{"formula": "cubic potassium tantalum oxide", "case": "+1.5% biaxial strain in the (110) plane", "xc": "PBEsol", "lowest optical phonon frequency at Γ (imaginary shown as negative) [cm^-1]": -134.6}
{"formula": "Hf2WS3Te3", "sg": "P3m1", "xc": "rVV10", "lowest optical phonon frequency at Γ (imaginary shown as negative) [cm^-1]": 18.63}
{"formula": "LaAgGa2Al", "sg": "I-4m2", "xc": "r2SCAN", "lowest optical phonon frequency at Γ (imaginary shown as negative) [cm^-1]": 65.74}
{"formula": "NiTi martensite", "case": "+1.2% shear strain between [100] and [010]", "xc": "r2SCAN", "lowest optical phonon frequency at Γ (imaginary shown as negative) [cm^-1]": 154.9}
{"formula": "monoclinic WO3", "sg": "P21/c", "xc": "r2SCAN", "remark": "doubtful: this method may have relaxed the cell to another structure than the given one", "lowest optical phonon frequency at Γ (imaginary shown as negative) [cm^-1]": -30.68}
{"formula": "V2ZrS5Te", "sg": "P3m1", "case": "on the lattice of V2MoS5Te", "xc": "r²SCAN+D3(BJ)", "lowest optical phonon frequency at Γ (imaginary shown as negative) [cm^-1]": 22.56}
{"formula": "AlBAs2", "sg": "R3m", "case": "at 5 GPa", "xc": "CHGNet 0.3.0 (machine-learned potential)", "lowest optical phonon frequency at Γ (imaginary shown as negative) [cm^-1]": 47.69}
{"formula": "RbCdBiBr3Cl3", "sg": "P1", "xc": "PET-OMAD-S (machine-learned potential)", "lowest optical phonon frequency at Γ (imaginary shown as negative) [cm^-1]": 21.37}
{"formula": "InAl4P3As2", "sg": "Imm2", "xc": "HSE06", "lowest optical phonon frequency at Γ (imaginary shown as negative) [cm^-1]": 70.70}
{"formula": "KAgCdS2", "sg": "P2/c", "xc": "r2SCAN", "lowest optical phonon frequency at Γ (imaginary shown as negative) [cm^-1]": 33.36, "mean electronic dielectric constant ε_∞": 4.453, "zero-frequency electronic refractive index (directional average)": 2.110}
{"formula": "Hf3VN", "sg": "Pm-3m", "xc": "SevenNet-0 (machine-learned potential)", "lowest optical phonon frequency at Γ (imaginary shown as negative) [cm^-1]": 77.18}
{"formula": "ordered GeS1.5Te0.5", "sg": "Pm", "xc": "r²SCAN+D3(BJ)", "lowest optical phonon frequency at Γ (imaginary shown as negative) [cm^-1]": 77.52}
{"formula": "indium(III) phosphate", "sg": "Cmmm", "case": "+1.8% shear strain between [010] and [100]", "xc": "SevenNet-l3i5 (machine-learned potential)", "lowest optical phonon frequency at Γ (imaginary shown as negative) [cm^-1]": -108.8}
{"formula": "Al5N2PAs2", "sg": "R3m", "case": "at 4 GPa", "xc": "r2SCAN", "lowest optical phonon frequency at Γ (imaginary shown as negative) [cm^-1]": 56.22}
{"formula": "fluorine", "sg": "R-3m", "case": "at 3 GPa", "xc": "rVV10", "lowest optical phonon frequency at Γ (imaginary shown as negative) [cm^-1]": 62.58}
{"formula": "SrHgAsI", "sg": "R-3m", "xc": "r²SCAN+D3(BJ)", "lowest optical phonon frequency at Γ (imaginary shown as negative) [cm^-1]": 15.75}
{"formula": "ZrTiPd", "sg": "P4/nmm", "xc": "HSE03", "lowest optical phonon frequency at Γ (imaginary shown as negative) [cm^-1]": 81.16}
{"formula": "InGa6P5As2", "sg": "R3m", "case": "-0.75% uniaxial strain along [11-20]", "xc": "PET-OMat-S (machine-learned potential)", "lowest optical phonon frequency at Γ (imaginary shown as negative) [cm^-1]": 32.87}
{"formula": "chalcopyrite ZnSnP2", "sg": "I-42d", "case": "+1.6% uniaxial strain along [001], other dimensions held", "xc": "PBEsol", "lowest optical phonon frequency at Γ (imaginary shown as negative) [cm^-1]": 81.27}
{"formula": "AgTaCl6", "sg": "R-3", "case": "at 1 GPa", "xc": "PBEsol", "lowest optical phonon frequency at Γ (imaginary shown as negative) [cm^-1]": 51.19}
{"formula": "TiSi6C7", "sg": "R3m", "xc": "r2SCAN", "lowest optical phonon frequency at Γ (imaginary shown as negative) [cm^-1]": 75.03, "direction-averaged lattice contribution to the thermal conductivity at 300 K [W/m-K]": 150.7, "300 K lattice thermal conductivity (LTC) transverse to the c axis [W/m-K]": 202.1, "κ_L along the c axis at 300 K [W/m-K]": 48.02, "mean phonon thermal conductivity κ_ph at 300 K, excluding phonon-isotope scattering [W/m-K]": 172.3}
{"formula": "HfAl5", "sg": "Cmmm", "xc": "HSE06", "lowest optical phonon frequency at Γ (imaginary shown as negative) [cm^-1]": 148.0}
{"formula": "Cs2CaCd2S4", "sg": "C2/m", "case": "-1.2% uniaxial strain along [100]", "xc": "r2SCAN", "lowest optical phonon frequency at Γ (imaginary shown as negative) [cm^-1]": 41.11, "mean electronic dielectric constant ε_∞": 4.272, "zero-frequency electronic refractive index (directional average)": 2.067}
{"formula": "CsKTl2O2", "sg": "Cm", "xc": "HSE06", "lowest optical phonon frequency at Γ (imaginary shown as negative) [cm^-1]": 44.64}
{"formula": "CuSi2P3", "sg": "Imm2", "xc": "r2SCAN", "lowest optical phonon frequency at Γ (imaginary shown as negative) [cm^-1]": 97.91, "direction-averaged lattice contribution to the thermal conductivity at 300 K [W/m-K]": 29.34, "mean phonon thermal conductivity κ_ph at 300 K, excluding phonon-isotope scattering [W/m-K]": 29.82}
{"formula": "KNaSn2Cl6", "sg": "R3", "xc": "r2SCAN", "lowest optical phonon frequency at Γ (imaginary shown as negative) [cm^-1]": 41.73, "mean electronic dielectric constant ε_∞": 3.004, "zero-frequency electronic refractive index (directional average)": 1.733, "linear birefringence (e-ray index minus o-ray index)": -0.027}
{"formula": "MgCdHgS3", "sg": "P-4m2", "xc": "PBEsol", "lowest optical phonon frequency at Γ (imaginary shown as negative) [cm^-1]": 24.52}
{"formula": "MoCuAl4", "sg": "I4/mmm", "xc": "PBEsol", "lowest optical phonon frequency at Γ (imaginary shown as negative) [cm^-1]": 48.34, "ab-plane electron-phonon resistivity at 300 K [μΩ-cm]": 10.88, "phonon-limited resistivity along the c axis at 300 K [μΩ-cm]": 10.31, "λ_e-ph": 0.184, "mean free path of electrons at 300 K [nm]": 24.02}
{"formula": "beta-arsenic(III) telluride", "sg": "R-3m", "case": "-1.6% biaxial strain in the (0001) plane", "xc": "PET-OMAD-S+D3(BJ) (machine-learned potential)", "lowest optical phonon frequency at Γ (imaginary shown as negative) [cm^-1]": 68.10}
{"formula": "Ca4As2ClI", "sg": "R-3m", "xc": "r²SCAN+D3(BJ)-ATM", "lowest optical phonon frequency at Γ (imaginary shown as negative) [cm^-1]": 46.21, "mean electronic dielectric constant ε_∞": 5.471, "zero-frequency electronic refractive index (directional average)": 2.339, "linear birefringence (e-ray index minus o-ray index)": -0.165}
{"formula": "ScAl3C3", "sg": "P6_3/mmc", "xc": "PBEsol", "lowest optical phonon frequency at Γ (imaginary shown as negative) [cm^-1]": 69.94}
{"formula": "ordered LaSn0.25Ge0.75", "sg": "Cm", "xc": "PET-OMat-S (machine-learned potential)", "lowest optical phonon frequency at Γ (imaginary shown as negative) [cm^-1]": 57.51}